Crystal & Symmetry & Case & Theory & Result \\
\hline
ZrS$_2$I$_2$ & C2/m, No. 12 & 2D sheet, 4-layer-thick film & rVV10 & ionization potential (IP) 6.06 eV \\
Sc$_2$Zr$_2$O$_7$ & C2/m, No. 12 & (010) surface plane, 4.4 Å slab & HSE06 & average nearest-neighbor distance 1.974 Å; slab thickness between the outermost nuclei 3.251 Å; separation of the closest pair of atoms 1.939 Å \\